DFT results

Q: What does LDA give for FeVNb (space group P4/mmm, #123) (superlattice with a 1 + 1 repeat)?
A: The magnetization M is 0.15 μB/atom.

Task: estimate the MS-PBEl result for Au2SrBaSi2 (space group P-6m2, #187) (superlattice with a 1 + 1 repeat) (remark: doubtful: it includes the strain energy of another functional's geometry).
Answer: ΔEf -0.61 eV per atom